compound; system; method; remark; result
amorphous Si3N4 with 4.3 NH2 and 4.3 NH per nm²; "reaction [CH3O3S]* + Ru(tmm)(CO)3 → [CH3O3S]Ru(tmm)(CO)2* + CO (Ru(tmm)(CO)3 = tricarbonyl(trimethylenemethane)ruthenium) at a full inhibitor layer of methanesulfonic acid (bound by MeSO3H + NH2* → CH3SO3* + NH3; 3.4 per nm²), 1.16 nm² cell, gas at 10 Pa"; transition-state theory on optB88-vdW//r2SCAN+rVV10; "not checked against measurements; an unconfirmed saddle; its edge-sharing tetrahedra may be unusually reactive; one patch of a glass that a learned potential made; the slab has a lower form; with estimated vibrations"; "Arrhenius parameter E_a for the rate constant from the adsorbed state at 250 °C 1.87 eV; lg(k/s⁻¹) for the reaction starting from the adsorbed state, 250 °C -4.5; log k_b (base 10, backward reaction, s⁻¹) at 250 °C 9.8; log10 of the reaction probability at 250 °C -15.4"
bare Ru(0001) surface; "reaction Hf(NO3)4 → HfN4O12* (with its ring open) at a full inhibitor layer of acetic acid (bound by AcOH → C2H3O2* + ½ H2; 7.6 per nm²), supercell area 1.57 nm², p_gas = 10 Pa"; transition-state theory on rev-vdW-DF2//r2SCAN+rVV10; "not checked against measurements; an inhibitor lifts off the surface, over an unknown barrier; includes a rearrangement of the surface; the adsorbed precursor is ionized, so this holds only at about one per cell; the inhibitors move aside, over an unknown barrier; with estimated vibrations"; "Arrhenius parameter E_a for the rate constant from the adsorbed state at 250 °C 0.58 eV; lg(k/s⁻¹) for the reaction starting from the adsorbed state, 250 °C 6.4"
bare (100) face of TiN; "reaction Ru(EtCp)2 → C14H17Ru* + H* (by C-H scission, on the surface's metal atoms; Ru(EtCp)2 = bis(ethylcyclopentadienyl)ruthenium) at a full inhibitor layer of bis(dimethylamino)dimethylsilane (bound by SiMe2(NMe2)2 → SiC4H12N* + C2H6N*; 1.1 per nm²), less one molecule per cell,, supercell area 1.78 nm², p_gas = 10 Pa"; transition-state theory on optB88-vdW//r2SCAN+rVV10; "not checked against measurements; from a constrained structure, not a true saddle; with estimated vibrations"; "Arrhenius parameter E_a for the rate constant from the adsorbed state at 250 °C 1.16 eV; lg(k/s⁻¹) for the reaction starting from the adsorbed state, 250 °C 2.3; log k_b (base 10, backward reaction, s⁻¹) at 250 °C -0.7; log10 of the reaction probability at 250 °C -5.4"
bare amorphous Al2O3 substrate; reaction aniline → NHPh* + H* (by N-H scission), supercell area 1.11 nm², p_gas = 10 Pa; transition-state theory on r2SCAN+rVV10; "this method missed its lab check on sticking probabilities; one patch of a glass that a learned potential made"; "Arrhenius parameter E_a for the rate constant from the adsorbed state at 250 °C 0.78 eV; log10 of the pre-exponential factor for the reaction from the adsorbed state in s⁻¹ at 250 °C 13.2; lg(k/s⁻¹) for the reaction starting from the adsorbed state, 250 °C 5.8; log k_b (base 10, backward reaction, s⁻¹) at 250 °C 5.1; log10(forward TOF / s⁻¹) at 250 °C, without the back reaction 4.4"
amorphous SiO2 surface with an OH density of 4.1 nm⁻²; reaction O-H* + BCl3 → O-BCl2* + HCl, supercell area 1.45 nm², p_gas = 10 Pa; transition-state theory on rev-vdW-DF2//r2SCAN+rVV10; "this method missed its lab check on sticking probabilities; one patch of a glass that a learned potential made; the slab has a lower form"; "Arrhenius parameter E_a for the rate constant from the adsorbed state at 250 °C 0.27 eV; lg(k/s⁻¹) for the reaction starting from the adsorbed state, 250 °C 10.5; log k_b (base 10, backward reaction, s⁻¹) at 250 °C 8.5; log10 of the reaction probability at 250 °C -0.6"
amorphous HfO2 surface with an OH density of 6.7 nm⁻²; "reaction O-H* + MoCl5 → O-MoCl4* + HCl at a full inhibitor layer of (dimethylamino)trimethylsilane (bound by SiMe3(NMe2) + H* → SiC3H9* + C2H7N; 2.5 per nm²), supercell area 1.19 nm², p_gas = 10 Pa"; transition-state theory on r2SCAN+rVV10; "not checked against measurements; from a constrained structure, not a true saddle; one patch of a glass that a learned potential made; with estimated vibrations"; "Arrhenius parameter E_a for the rate constant from the adsorbed state at 400 °C 0.56 eV; log10 of the pre-exponential factor for the reaction from the adsorbed state in s⁻¹ at 400 °C 10.7; lg(k/s⁻¹) for the reaction starting from the adsorbed state, 400 °C 6.5; log10 of the reaction probability at 400 °C -5.6"
bare Cu(111) surface; "reaction Hf(OtBu)4 → C16H35HfO4* + H* (by C-H scission; Hf(OtBu)4 = tetrakis(tert-butoxo)hafnium) at a full inhibitor layer of acetylacetone (enol) (bound by Hacac → C5H7O2* + ½ H2; 2.7 per nm²), supercell area 1.48 nm², p_gas = 10 Pa"; transition-state theory on optB88-vdW//r2SCAN+rVV10; "not checked against measurements; the inhibitors move aside, over an unknown barrier; with estimated vibrations"; "Arrhenius parameter E_a for the rate constant from the adsorbed state at 250 °C 1.44 eV; lg(k/s⁻¹) for the reaction starting from the adsorbed state, 250 °C -2.3; log k_b (base 10, backward reaction, s⁻¹) at 250 °C 4.8; log10 of the reaction probability at 250 °C -13.8"
bare Mo(110) surface; "reaction SiH3(NiPr2) → SiH2(NiPr2)* + H* (SiH3(NiPr2) = (diisopropylamino)silane) at a full inhibitor layer of butanethiol (bound by BuSH → C4H9S* + ½ H2; 5.9 per nm²), less one molecule per cell,, supercell area 1.54 nm², p_gas = 10 Pa"; transition-state theory on optB88-vdW//r2SCAN+rVV10; "not checked against measurements; from a constrained structure, not a true saddle; the top may be a constrained point on the way into the layer; with estimated vibrations"; "Arrhenius parameter E_a for the rate constant from the adsorbed state at 250 °C 1.29 eV; lg(k/s⁻¹) for the reaction starting from the adsorbed state, 250 °C -0.3; log10 of the reaction probability at 250 °C -12.8"
bare W(110) surface; reaction Ta(NMe2)5 → Ta(NMe2)4* + NMe2* (Ta(NMe2)5 = pentakis(dimethylamido)tantalum), supercell area 1.13 nm², p_gas = 10 Pa; transition-state theory on optB88-vdW//r2SCAN+rVV10; "r2SCAN+rVV10 missed its lab check on sticking probabilities; the adsorbed molecule has a nearly broken bond"; "Arrhenius parameter E_a for the rate constant from the adsorbed state at 250 °C 0.00 eV; lg(k/s⁻¹) for the reaction starting from the adsorbed state, 250 °C 12.4"
amorphous Si2N2O with 1.7 NH2, 3.4 OH and 3.4 NH per nm²; reaction O-H* + HfCp(NMe2)3 → O-Hf(C5H5)(NMe2)2* + HNMe2 (HfCp(NMe2)3 = (cyclopentadienyl)tris(dimethylamido)hafnium), 1.18 nm² cell, gas at 10 Pa; transition-state theory on rev-vdW-DF2//r2SCAN+rVV10; "this method missed its lab check on sticking probabilities; its edge-sharing tetrahedra may be unusually reactive; one patch of a glass that a learned potential made; the slab has a lower form"; "Arrhenius parameter E_a for the rate constant from the adsorbed state at 250 °C 0.04 eV; lg(k/s⁻¹) for the reaction starting from the adsorbed state, 250 °C 12.2; log k_b (base 10, backward reaction, s⁻¹) at 250 °C 8.1; log10 of the reaction probability at 250 °C -0.2"
amorphous InGaZnO4 surface with an OH density of 6.9 nm⁻²; "reaction [C6H6N]* + MoO2Cl2 → Cl* + [C6H6N]MoO2Cl at a full inhibitor layer of aniline (bound by aniline + OH* → C6H6N* + H2O; 4.3 per nm²), less one molecule per cell,, supercell area 1.16 nm², p_gas = 10 Pa"; transition-state theory on r2SCAN+rVV10; "not checked against measurements; an unconfirmed saddle; one patch of a glass that a learned potential made; the slab has a lower form; with estimated vibrations"; "Arrhenius parameter E_a for the rate constant from the adsorbed state at 400 °C 0.77 eV; log10 of the pre-exponential factor for the reaction from the adsorbed state in s⁻¹ at 400 °C 13.2; lg(k/s⁻¹) for the reaction starting from the adsorbed state, 400 °C 7.4; log10 of the reaction probability at 400 °C -5.0"
silicon (100)-(2×1) surface in which every dimer carries one NH2 group and one hydrogen atom (NH2 always on the same side of the row); reaction aniline → NHPh* + H* (by N-H scission, opening one of the surface's Si-Si bonds), supercell area 1.18 nm², p_gas = 10 Pa; transition-state theory on optB88-vdW//r2SCAN+rVV10; "r2SCAN+rVV10 missed its lab check on sticking probabilities; the saddle covers only part of the step"; "Arrhenius parameter E_a for the rate constant from the adsorbed state at 250 °C 1.18 eV; lg(k/s⁻¹) for the reaction starting from the adsorbed state, 250 °C -0.2; log k_b (base 10, backward reaction, s⁻¹) at 250 °C -0.3; log10(forward TOF / s⁻¹) at 250 °C, without the back reaction -6.4"
amorphous WO3 with 4.1 OH per nm² (a model of tungsten's native oxide); reaction O-H* + Ru(dmbd)(CO)3 → O-Ru(CO)3(dmbd·H)* (Ru(dmbd)(CO)3 = tricarbonyl(2,3-dimethylbutadiene)ruthenium), 1.46 nm² cell, gas at 10 Pa; transition-state theory on r2SCAN+rVV10; "this method missed its lab check on sticking probabilities; a lower path may exist; one patch of a glass that a learned potential made"; "Arrhenius parameter E_a for the rate constant from the adsorbed state at 250 °C 0.64 eV; log10 of the pre-exponential factor for the reaction from the adsorbed state in s⁻¹ at 250 °C 12.8; lg(k/s⁻¹) for the reaction starting from the adsorbed state, 250 °C 6.6; log k_b (base 10, backward reaction, s⁻¹) at 250 °C 6.4; log10(forward TOF / s⁻¹) at 250 °C, without the back reaction -0.5"